(dimethylamino)trimethylsilane adsorbed on dried a-SiO2 substrate with strained Si exposed at the surface and free OH at 1.4 groups/nm² (1.45 nm² cell) was studied in rev-vdW-DF2//r2SCAN+rVV10 (remark: not checked against measurements; one patch of a glass that a learned potential made; the slab has a lower form), where its adsorption energy of the intact molecule, negative when bound equals -1.71 eV.